DFT results

Sc15MgC8 in P3m1 by r2SCAN → elastic shear modulus 34 GPa, Young's modulus 89 GPa